Computed values

transition-state theory on RPBE//r2SCAN+rVV10 gives the reaction O-Mn(iPr-amd)* + H2 → O-MnH* + HiPr-amd (co-reactant's ligand exchange; following O-H* + Mn(iPr-amd)2 → O-Mn(iPr-amd)* + HiPr-amd; the grafted Mn is bonded to one O and one OH of the surface; iPr-amd = N,N'-diisopropylacetamidinato) on α-cristobalite SiO2(101) with 4.9 single silanols per nm² (1.63 nm² cell) (remark: r2SCAN+rVV10 missed its lab check on barriers; a lower path may exist) a log₁₀ of the rate of crossing the barrier from the gas, per free site, in s⁻¹, at p = 1 Torr and T = 100 °C of -9.7, a log₁₀ of the rate of crossing the barrier from the gas, per free site, in s⁻¹, at p = 1 Torr and T = 200 °C of -6.9, a log₁₀ of the rate of crossing the barrier from the gas, per free site, in s⁻¹, at p = 1 Torr and T = 300 °C of -5.0 and a log₁₀ of the rate of crossing the barrier from the gas, per free site, in s⁻¹, at p = 1 Torr and T = 400 °C of -3.7.